Simulation summary

Task: estimate the r²SCAN result for the Be$_\text{Mg}$ defect in Cd2 Mg1 Te4 Zn1 (Pmm2) (1 in 4).
Answer: substitution energy 1.42 eV

Q: What does r²SCAN+SOC give for the Bi$_\text{Ge}$ defect in Ge2 Mg6 Sr1 (P4/mmm) (1 in 8)?
A: The substitution energy is 0.20 eV.

Task: estimate the HSE result for the Sb$_\text{Bi}$ defect in Bi2 O1 S2 (Ibam) (1 in 12) (remark: doubtful: the cells may differ in a second way, such as a distortion that only some of them made, so their differences needn't come from the stated change).
Answer: substitution energy -0.01 eV

Q: What does HSE give for W substituting for Pd (site 2 of 2) in D024 TiPd3 (P63/mmc) (1 in 36) (remark: doubtful: it includes the strain energy of another functional's geometry)?
A: The substitution energy is 2.75 eV.

Task: estimate the r²SCAN+D3(BJ) result for As substituting for Nb in KNbO3 (Pm) (1 in 6).
Answer: substitution energy 6.78 eV

Q: What does GGA-PBEsol give for the Mn$_\text{Ti}$ defect (6-fold site) in Nb3 Si4 Ti3 (Amm2) (1 in 9)?
A: The substitution energy is 1.82 eV.

Task: estimate the GGA-PBEsol result for the Te$_\text{P}$ defect (site 3 of 8) in Ga7 In1 P8 (R3m) (1 in 24).
Answer: substitution energy 1.41 eV

Task: estimate the HSE result for P substituting for Te in AgInTe2 (I-42d) (1 in 16).
Answer: substitution energy 1.65 eV

Q: What does GGA-PBEsol give for the Mo$_\text{Mg}$ defect in cubic Mg$_2$Ge (1 in 32) (remark: doubtful)?
A: The substitution energy is 2.75 eV.

Task: estimate the GGA-PBEsol result for the Ag$_\text{Al}$ defect in zincblende AlSb (1 in 27) (remark: doubtful).
Answer: substitution energy 1.51 eV

Q: What does r²SCAN+SOC give for the Si$_\text{Sb}$ defect in La2 Sb2 Y1 (P4/mbm) (1 in 16) (remark: doubtful: it includes the strain energy of another functional's geometry)?
A: The substitution energy is 1.11 eV.

Q: What does r²SCAN give for the Si$_\text{Al}$ defect (4-fold site) in Al3 In1 Mg2 O8 (C2/m) (1 in 6)?
A: The substitution energy is 3.75 eV.

Task: estimate the MACE-MPA-0 (machine-learned potential) result for the Co$_\text{Pd}$ defect (site 1 of 5) in Nb1 Pd14 Zn1 (P4/mmm) (1 in 28).
Answer: substitution energy 0.19 eV

Q: What does PET-MAD-S 1.6+D3(BJ) (machine-learned potential) give for the Cl$_\text{Te}$ defect (site 6 of 6) in Be2 Hg1 Te6 Zn3 (Cm) (1 in 18)?
A: The substitution energy is -0.17 eV.

Task: estimate the MACE-MPA-0+D3(BJ) (machine-learned potential) result for the La$_\text{Ba}$ defect in Ag1 Ba1 Bi1 (P6$_3$/mmc) (1 in 8).
Answer: substitution energy 0.18 eV

Task: estimate the r²SCAN result for vanadium on the tin site in Cu2 Hg1 S4 Sn1 (I$\bar{4}$2m) (1 in 4).
Answer: substitution energy -1.31 eV

Task: estimate the r²SCAN+rVV10 result for the Y$_\text{Hf}$ defect in F6 Hf1 Mn1 (Fm$\bar{3}$m) (1 in 4).
Answer: substitution energy 0.44 eV

Task: estimate the MACE-MPA-0 (machine-learned potential) result for the C$_\text{N}$ defect in N1 Ta1 Ti1 (P3m1) (1 in 9).
Answer: substitution energy 1.38 eV

Task: estimate the r²SCAN+rVV10 result for Sb substituting for Si in Sr3Fe3Si2NbO14 (P321) (1 in 6) (remark: not the ground state; doubtful: it includes the strain energy of another functional's geometry).
Answer: substitution energy 6.42 eV

Q: What does GGA-PBEsol give for the Sb$_\text{Se}$ defect (site 1 of 6) in a sheet of Mo4 S4 Se6 W1 (1 in 12)?
A: The substitution energy is 2.05 eV.

Task: estimate the r²SCAN result for the Li$_\text{Ga}$ defect in B1 Ga2 La1 Ru2 (P4/mmm) (1 in 8).
Answer: substitution energy 1.39 eV

Task: estimate the HSE result for the Ni$_\text{Pd}$ defect in B2 PdAl (1 in 16).
Answer: substitution energy 0.80 eV

Q: What does GGA-PBEsol give for the Ge$_\text{Al}$ defect in Al1 C2 Nb4 P1 (P$\bar{6}$m2) (1 in 4)?
A: The substitution energy is -0.13 eV.

Q: What does SCAN+rVV10 give for the Ta$_\text{Nb}$ defect in Nb1 O5 V1 (Pnma) (1 in 4) (remark: doubtful: it includes the strain energy of another functional's geometry)?
A: The substitution energy is -0.50 eV.